Calculated properties

* BiSbTe3 (P2/m, monoclinic), Ar at an interstitial site (Ar_i), an ordered alloy: r²SCAN+rVV10 QTAIM charge of the Ar atom with the defect in the 0 charge state -0.11 e